{"compound": "SnPbGe2Si2", "space_group": "P1", "method": "GGA-PBE", "remark": "doubtful: it includes the strain energy of another functional's geometry", "SnGeSi–PbGeSi mixing energy (Ima2 endmembers as reference) [meV per atom]": 15.05}
{"compound": "Sn3PbGe4Si4", "space_group": "P1", "method": "GGA-PBE", "remark": "doubtful: it includes the strain energy of another functional's geometry", "SnGeSi–PbGeSi mixing energy (Ima2 endmembers as reference) [meV per atom]": 9.829}